First-principles data

r2SCAN+D3(BJ) gives a free-standing 2D crystal of PdTaNbS<sub>6</sub> [Cm] (2L) a cleavage energy of 0.45 J/m^2.

GFN1-xTB (tight binding) predicts that HfGeSi<sub>4</sub>N<sub>8</sub> [Pm] has a bulk elastic modulus of 155 GPa.